Simulation summary

Calculations on CsTiCl3 [P63/mmc] (ε_biax = -1.5% in the (0001) plane) with GGA-PBE yield an average DOS within approximately ±0.2 eV of the Fermi level of 0.548 states/eV per atom, a spin polarisation near the Fermi level of 87.77 %, a total energy per atom referenced to zero strain of 1.710 meV per atom and a direction-averaged in-plane stress σip (positive for tension) of -0.456 GPa.
With rSCAN, we obtain for Ag3Bi [Pm-3m] an average DOS within approximately ±0.2 eV of the Fermi level of 0.280 states/eV per atom and a ⟨vF⟩ of 11.35 10⁵ m/s.